Computed values

Crystal, Symmetry, System, Method, Remark, Result
pristine Co(0001) slab, -, "band of the Mo-O stretch of O bonded to two Co and Mo (one mode per cell) at the reacting site after the step MoO2Cl2 → MoO2Cl* + Cl*, in-plane cell area of 0.8 nm²", r2SCAN+rVV10, such values missed their lab check in r2SCAN+rVV10; the product may have lower forms, harmonic wavenumber 647 cm⁻¹
"hydroxylated monoclinic HfO2(-111), with 2.3 terminal OH and 2.3 bridging OH per nm²", -, "band of the Ta-Cl stretch of Cl bonded to Ta (one mode per cell) at the reacting site after the step O-H* + TaCl5 → O-TaCl4* + HCl, 1.3 nm² cell", rev-vdW-DF2, such values missed their lab check in r2SCAN+rVV10; the product may have lower forms, harmonic wavenumber 364 cm⁻¹
OH-terminated amorphous InGaZnO4 (6.9 OH nm⁻²), -, "loss peak (mostly the O-H stretch of OH bonded to two Zn) in the infrared difference spectrum (after less before, reacting groups only, field normal to the surface, 20 cm-1 line width) of the step O-H* + HfCl4 → O-HfCl3* + HCl, in-plane cell area of 1.2 nm²", r2SCAN+rVV10, "such values missed their lab check in r2SCAN+rVV10; one small patch, and a learned potential made the glass; the product may have lower forms", harmonic wavenumber 3770 cm⁻¹
hydroxylated α-Al2O3(0001) (15.3 bridging OH/nm²), -, "band of the bend of OH bonded to two Al and Hf (the lower in wavenumber of 2 such; 2 modes per cell) at the reacting site after the step O-H* + HfBr4 → O-HfBr3* + HBr, in-plane cell area of 1.4 nm²", rev-vdW-DF2, such values missed their lab check in r2SCAN+rVV10; the product may have lower forms, intensity-weighted ⟨ν̃_harm⟩ 840 cm⁻¹
(101)-oriented alpha-cristobalite SiO2 with 4.9 Q3 Si-OH surface sites per nm², -, "band of the rock of CH3 bonded to N (mixed with the antisymmetric deformation of CH3 bonded to N; the highest in wavenumber of 3 such; 2 modes per cell) at the reacting site after the step O-SiMe3* + ZrCp(NMe2)3 → O-Zr(C5H5)(NMe2)2* + SiMe3(NMe2) (earlier: SiMe3(NMe2) binds at O-H and loses NMe2 as HNMe2), in-plane cell area of 1.6 nm²", rev-vdW-DF2, such values missed their lab check in r2SCAN+rVV10; the product may have lower forms, intensity-weighted ⟨ν̃_harm⟩ 1223 cm⁻¹
zinc-blende InP, F-43m, "Mg on In's site next to O on P's site, charge 0, C3v symmetry, local vibrational mode: the 3rd highest of 4, shared by the defect's Mg and O, in a phonon gap", r²SCAN, "its lab check passed, but had no case like this", harmonic wavenumber 214 cm⁻¹; harmonic wavenumber for a supercell of 64 lattice sites with single-k-point sampling 216 cm⁻¹; ω_harm (¹⁶O→¹⁸O at defect O) 213 cm⁻¹; harmonic mode frequency ω (defect Mg as ²⁶Mg instead of ²⁴Mg) 210 cm⁻¹
pristine Ru(0001) slab, -, "band of the C-O stretch of O bonded to C and Ru (2 modes per cell) at the reacting site after the step W(CO)5* → W(CO)4* + CO* (earlier: W(CO)6 dissociates at its bond to CO), in-plane cell area of 1.0 nm²", r2SCAN+rVV10, such values missed their lab check in r2SCAN+rVV10; the product may have lower forms, intensity-weighted ⟨ν̃_harm⟩ 1530 cm⁻¹
CuAu-I ordered In0.5Ga0.5As, P-4m2, "vacancy–Be complex (V(As)–Be(Ga)), In and Ga in alternate (001) planes (the real alloy is mostly random), charge 0, Cs symmetry, local vibrational mode: the 3rd highest of 3", r²SCAN, -, harmonic wavenumber 296 cm⁻¹; harmonic wavenumber for a supercell of 64 lattice sites with single-k-point sampling 306 cm⁻¹
bare Ir(111), -, "band of the skeletal bend at CH bonded to two C and Ir (mixed with the symmetric Ir-C stretch of CH bonded to two C and Ir; the 4th highest in wavenumber of 4 such; 2 modes per cell) at the reacting site after the step RuCp2 → Ru(C5H5)* + C5H5*, 1.0 nm² cell", rev-vdW-DF2, such values missed their lab check in r2SCAN+rVV10; the product may have lower forms, intensity-weighted ⟨ν̃_harm⟩ 413 cm⁻¹
zinc-blende SiGe, F-43m, "B on Ge's site next to P on Si's site, an ordered alloy, charge 0, C3v symmetry, local vibrational mode: the highest of 5, 2-fold degenerate", PBEsol at r2SCAN's lattice, -, harmonic wavenumber for a supercell of 64 lattice sites with single-k-point sampling 591 cm⁻¹
β-Si3N4(0001) functionalized with NH2 at 6.0/nm² and NH at 6.0/nm², -, "band of the Si-N stretch of NH2 bonded to Si (3 modes per cell) at the reacting site before the step N-H* + Mo(NtBu)2(NMe2)2 → N-Mo(NtBu)2(NMe2)* + HNMe2, in-plane cell area of 1.5 nm²", r2SCAN+rVV10, such values missed their lab check in r2SCAN+rVV10, intensity-weighted ⟨ν̃_harm⟩ 835 cm⁻¹; ω_harm (D in place of H) 794 cm⁻¹
Si(100)-(2×1) with the dangling bond of each dimer atom saturated by H, -, "band of the C-C stretch of CH3 bonded to C (mixed with the rock of CH3 bonded to C; the 2nd highest in wavenumber of 3 such; one mode per cell) at the reacting site after the step Si-H* + Mo(NtBu)2(NMe2)2 → Si-Mo(NtBu)2(NMe2)* + HNMe2, in-plane cell area of 1.2 nm²", rev-vdW-DF2, the product may have lower forms, harmonic wavenumber 895 cm⁻¹
m-O2Zr, -, "Mg–C complex (Mg(Zr)–C(O)), charge 0, at a 3-fold site of O, C1 symmetry, local vibrational mode: the only one, mainly a stretch of O-C", PBEsol at r2SCAN's lattice, "its lab check passed, but had no case like this", harmonic wavenumber 1255 cm⁻¹
GaN, -, "S–P complex (S(N)–P(N)), charge +1, C1 symmetry, local vibrational mode: the 2nd highest of 3, in a phonon gap", PBEsol at r2SCAN's lattice, "its lab check passed, but had no case like this", harmonic wavenumber 470 cm⁻¹
AlN(10-10) surface with each top-layer Al capped by one OH and each top-layer N by one H, -, "gain peak (mostly the Si-O stretch of O bonded to Al and Si) in the infrared difference spectrum (after less before, reacting groups only, field normal to the surface, 20 cm-1 line width) of the step O-H* + SiMe3(NMe2) → O-SiMe3* + HNMe2, in-plane cell area of 0.9 nm²", r2SCAN+rVV10, the product may have lower forms, harmonic wavenumber 1042 cm⁻¹
cuprite Cu2O, -, "H–Na complex (H(i)–Na(Cu)), charge +1, C1 symmetry, local vibrational mode: the 3rd highest of 6, a bend or wag of H across its bond to O", HSE06 at r2SCAN's lattice, the structure may be metastable in r2SCAN, harmonic wavenumber 767 cm⁻¹